We ran r2SCAN meta-GGA on a sodium-on-magnesium substitution complexed with a titanium-on-magnesium substitution in B1 magnesium oxide (in its lowest form at each charge) (remark: the supercell may bias an open shell's anisotropy; not checked against measurements) and found that its min. slope of formation energy vs. (001) biaxial tensile strain across orientational variants of the defect, charge 0 is -104 meV/%, its (dE_f/dε_∥)_max over orientations, (001) biaxial strain, tension positive, q = 0 is -67 meV/%, its dE_f/dε for uniaxial stress ∥ [110] (ε > 0 in tension, q = 0, min. over orientations) is -50 meV/% and its highest slope of formation energy vs. tensile strain among defect orientations, uniaxial stress along [110], charge 0 is -31 meV/%. We ran rev-vdW-DF2 on the loss of one H atom from adsorbed CHCCHCHCHC to the Al/Ru-terminated RuAl(110) surface, leaving CCHCHCHCC* and H* (remark: this method missed its lab check) and found that its energy barrier for the surface reaction from the adsorbed initial state is 0.91 eV.